According to PBEsol, the Si adatom on Si-terminated C54 TiSi2(111) (ideal cut, with a the shortest axis and c the longest) (remark: not checked against measurements; another, rearranged cut of this plane is lower) has an effective formation energy (stoichiometric bulk reference, 300 °C) of 0.38 eV.
At the RPBE level, the Si vacancy on Rh/Si-terminated MnP-type RhSi(101) (top atoms shifted to the lowest form found in the cut's own cell) (remark: not checked against measurements) shows an effective formation energy (stoichiometric bulk reference, 300 °C) of 0.75 eV.